DFT results

## double perovskite LiLa2SbO6
r2SCAN results
average self-force constant of Li: 41 N/m
average self-force constant of La: 184 N/m
average self-force constant of Sb: 626 N/m
average self-force constant of O: 177 N/m

## As1 F1 Ra1 Zn1 (P4/nmm, no. 129)
r2SCAN results
average self-force constant of Ra: 91 N/m
average self-force constant of Zn: 64 N/m
average self-force constant of As: 95 N/m
average self-force constant of F: 56 N/m